Task: estimate the scalar-relativistic CCSD(T) result for an isolated Sn⁰–Tl⁰ atom pair (lowest electronic state found, head-on collision, by centre-of-mass energy) (remark: not checked against measurements).
Answer: minimum internuclear distance at a collision energy of 300 eV 1.035 angstrom

Task: estimate the HSE06 on r2SCAN+rVV10 geometries result for an unsupported (100) slab of rutile SnO2 (space group P42/mnm) containing 5 cation layers (bare) (remark: not checked against measurements; the k-mesh can miss a band edge).
Answer: ionization energy averaged over both surfaces 9.13 eV, Eea averaged over the two sides 6.08 eV and theoretical band gap Eg (counting any surface states) 3.04 eV

Task: estimate the transition-state theory on ωB97M-V//r2SCAN+rVV10 result for bis(cyclopentadienyl)ruthenium adsorbed on a full inhibitor layer of acetic acid (bound by AcOH + OH* → C2H3O2* + H2O; 0.7 per nm²) on methylated a-SiO2 (SiOCH model) with 2.8 Si-CH3 and 1.4 OH per nm² (1.45 nm² cell) (remark: not checked against measurements; one patch of a glass that a learned potential made; the slab may have a lower form; with estimated vibrations).
Answer: Ea(molecular desorption, 250 °C) in the Arrhenius rate law 0.52 eV, 150 °C rate constant for desorption as the intact molecule, as log10(k/s⁻¹) 10.1, 250 °C rate constant for desorption as the intact molecule, as log10(k/s⁻¹) 11.3 and 350 °C rate constant for desorption as the intact molecule, as log10(k/s⁻¹) 12.1

Task: estimate the LC-ωPBE-D3(BJ)/SMD//B3LYP-D4 result for the aqueous cleavage of the Ge-S bond of Ge(OH)3-SGeH3 (a cluster model of sulfur-passivated germanium) by HCl (3 further explicit waters, etchant at 1 mol/L, its parts already together, associative path) (remark: this method missed its lab check; the change with temperature is unreliable).
Answer: per-bond log10 TST rate (rate in s⁻¹) for 1 M preassociated etchant at T = 80 °C 0.4

Task: estimate the transition-state theory on ωB97M-V//r2SCAN+rVV10 result for the reaction O-H* + Ru(EtCp)(dmpd) → O-Ru(dmpd)* + EtCpH (Ru(EtCp)(dmpd) = (2,4-dimethylpentadienyl)(ethylcyclopentadienyl)ruthenium) on a-Al2O3 with a surface OH coverage of 7.2 per nm² (1.11 nm² cell, gas at 10 Pa) (remark: r2SCAN+rVV10 missed its lab check on sticking probabilities; crowded by its periodic images; one patch of a glass that a learned potential made; the slab has a lower form; with estimated vibrations).
Answer: log10 of the rate constant from the adsorbed state in s⁻¹ at 250 °C -9.6

Q: What does optB88-vdW//r2SCAN+rVV10 give for HfCl4 adsorbed on a full inhibitor layer of benzenethiol (bound by PhSH + OH* → C6H5S* + H2O; 4.2 per nm²) on a-HfO2 with a surface OH coverage of 6.7 per nm² (1.19 nm² cell) (remark: not checked against measurements; includes a rearrangement of the surface; one patch of a glass that a learned potential made)?
A: The adsorption energy for molecular (undissociated) adsorption, negative if favorable is -0.55 eV.

Task: estimate the GGA-PBEsol result for Pbcn-phase HfO2 with Sn substituting 6.25% of the cations (stress-free, one quasi-random Hf30Sn2O64 cell) (remark: not checked against measurements).
Answer: relative energy with respect to the ferroelectric Pca2_1 phase 41.2 meV per formula unit

Q: What does r2SCAN+rVV10 give for Hf(NMe2)4 adsorbed on bare Si0.5Ge0.5(100), with buckled dimers (p(2×2)) (coverage 0.82 per nm², intact) (remark: one random arrangement of the alloy; a bond of the surface opens)?
A: The adsorption-induced deformation energy of the surface is 0.84 eV, the adsorbate contribution to the deformation energy is 2.90 eV, the interaction energy of the strained adsorbate and surface in the distortion/interaction analysis is -7.86 eV and the non-local dispersion part of the adsorption energy is -0.89 eV.

Q: What does ωB97M-V//ωB97X-D3(BJ) give for the gas-phase dissociative electron attachment e⁻ + ZrCpCl2 → ZrCl2⁻ + Cp (remark: not checked against measurements)?
A: The thermochemical threshold at 0 K is 3.24 eV.

Task: estimate the transition-state theory on optB88-vdW//r2SCAN+rVV10 result for Mo(C6H6)2 adsorbed on a full inhibitor layer of aniline (bound by aniline → C6H6N* + ½ H2; 2.6 per nm²), less one molecule per cell, on clean (110) surface of molybdenum (1.54 nm² cell, gas at 10 Pa) (remark: not checked against measurements; a structure isn't fully relaxed; with estimated vibrations).
Answer: log10 θ_mol,eq (fractional, non-reactive) at 250 °C -0.5

Q: What does r2SCAN+rVV10 give for Pca2_1 HfO2:(Gd,Ti) with 6.25% Gd and 3.12% Ti on the cation sublattice and 1.56% charge-compensating V_O on the O sublattice (stress-free, one quasi-random Hf29Gd2TiO63 cell, lowest unconstrained path found for polarization reversal in 32 formula units) (remark: not checked against measurements)?
A: The ferroelectric switching barrier is 34.0 meV per formula unit.

Q: What does r2SCAN-D4//ωB97X-D3(BJ) give for the dissociative ionization channel e⁻ + In(O2CH) → O2CH⁺ + In + 2e⁻ (gas phase, rearranged cation) (remark: not checked against measurements)?
A: The thermochemical threshold at 0 K is 12.05 eV.

Q: What does B2GP-PLYP-D3(BJ)//ωB97X-D3(BJ) give for the gas-phase dissociation W(C2Me2)(CO)4 → W(CO)4 + MeC≡CMe (C2Me2: 2-butyne) (remark: not checked against measurements)?
A: The bond dissociation energy at 0 K is 2.52 eV.

Task: estimate the r2SCAN+rVV10 result for TaCl5 on the fully Si–CH3 terminated Si(111) surface (coverage 0.87 per nm², intact) (remark: not checked against measurements; the gap nearly closes, so it's sensitive to the cell and method).
Answer: adsorption energy (negative if bound) -0.41 eV

Task: estimate the ωB97X-D3(BJ) result for gaseous SeOBr2⁺ (doublet, cation of: dibromooxoselenium).
Answer: Se–O separation 1.640 angstrom, centre-to-ligand Se–Br distance 2.252 angstrom, angle Br-Se-Br 105 deg and θ_Br-Se-O 107 deg

Task: estimate the HSE06+rVV10 on r2SCAN+rVV10 geometries result for free-standing monolayer 1H-MoS2 with a 21.8° tilt boundary of pentagons and heptagons, with Mo-Mo bonds (in a periodic sheet of 120 atoms) (remark: the cell has a second, opposite boundary).
Answer: E_HOMO − E_vac -5.77 eV and bottom empty electronic level, measured from the vacuum level -5.17 eV

Q: What does ωB97M-V/SMD//B3LYP-D4 give for In–O bond cleavage in In(OH)F(H2O)-OIn(OH)2(H2O) (a cluster model of In2O3) by HF together with H3O⁺ in aqueous solution (3 further explicit waters, etchant at 1 mol/L, its parts already together, a path on which the metal first binds the new group) (remark: this method missed its lab check; includes the metal's uptake of water; the metal may hold too few waters; forms with a further bridge, which can be much lower, were left out)?
A: The G(reactant complex) − G(separated reactants) at 25 °C is -106.1 kJ/mol, the G_rel of the 1st TS (forming In–F bond, 25 °C, zero at separated reactants) is -93.7 kJ/mol, the intermediate free energy referenced to the free reactants (bond not yet broken, entering group other than water bonded to the metal, 25 °C) is -138.4 kJ/mol, the Gibbs energy of the In–O cleavage transition state (TS2) at 25 °C measured from the reactants at infinite separation is -90.0 kJ/mol and the relative Gibbs energy of the post-reaction complex (25 °C, separated reactants as zero) is -97.6 kJ/mol.

Task: estimate the DLPNO-CCSD(T)/CBS//B3LYP-D4 plus ωB97M-V/SMD solvation with no outer waters and a literature proton hydration energy result for the acid dissociation [TeF6(OH)]⁻ ⇌ [TeOF6]²⁻ + H⁺ in aqueous solution (remark: the same calculation in ωB97M-V/SMD missed its lab check; the method's mean absolute error on like measurements is 4.4 log units).
Answer: pK_a at 25 °C 3.8

Task: estimate the ωB97M-V/SMD//B3LYP-D4 result for the oxidation of the germanium model compound GeH(OH)2–GeH3 at its Ge–Ge bond by the HO2⁻ anion in water (3 further explicit waters, etchant at 1 mol/L, multistep oxidation) (remark: this method missed its lab check).
Answer: G(reactant complex) − G(separated reactants) at 25 °C 9.7 kJ/mol, G_rel of the 1st TS (forming Ge–O bond, 25 °C, zero at separated reactants) 27.9 kJ/mol, G(adduct intermediate) − G(separated reactants) at 25 °C 17.0 kJ/mol and relative Gibbs energy of the post-reaction complex (25 °C, separated reactants as zero) -366.0 kJ/mol

Task: estimate the r2SCAN+SOC + Boltzmann transport result for LuNi2Si2 in I4/mmm (remark: the same calculation in r2SCAN missed its lab check).
Answer: a-axis phonon-limited resistivity at 673 K 46.5 μΩ cm, phonon-limited electrical resistivity along c at 673 K 26.1 μΩ cm and direction-averaged phonon-limited resistivity at 673 K 36.8 μΩ cm

Q: What does detailed balance with unit sticking on rev-vdW-DF2 give for CH2NH(ads) on β-Mo2N(001) (Mo/N-term.) (remark: this method missed its lab check on binding energies)?
A: The log10 of the desorption rate constant in s⁻¹ at 200 °C is -8.9, the log10 of the desorption rate constant in s⁻¹ at 300 °C is -4.2 and the log10 of the desorption rate constant in s⁻¹ at 400 °C is -1.0.

Q: What does scalar-relativistic PBE0 give for an isolated Y⁰–Ba⁰ atom pair (lowest electronic state found, relative to the separate atoms) (remark: not checked against measurements)?
A: The two-body interaction energy at 2.4 Å separation is 0.954 eV, the two-body interaction energy at 2.6 Å separation is 0.037 eV and the two-body interaction energy at 2.8 Å separation is -0.382 eV.

Task: estimate the B2GP-PLYP-D3(BJ)//ωB97X-D3(BJ) result for gas-phase InFI2 fragmenting into InI2 and atomic fluorine (remark: not checked against measurements).
Answer: bond dissociation energy at 0 K 4.36 eV

Q: What does HSE06 on r2SCAN geometries give for a Zn atom (bonded to 4 O; 3.50 Å from the defect) (the higher in coupling of 2 such) at interstitial H (charge -1; as H on metal; nearest metals In at 1.8 Å, In at 2.5 Å, In at 2.9 Å, In at 3.2 Å and Zn at 3.3 Å) in amorphous In-Ga-Zn oxide (In:Ga:Zn = 2:1:3) (remark: such values missed their lab check; a learned potential made the glass; usually not the lowest form at this charge)?
A: The electric quadrupole interaction constant C_Q(⁶⁷Zn) is 34.4 MHz.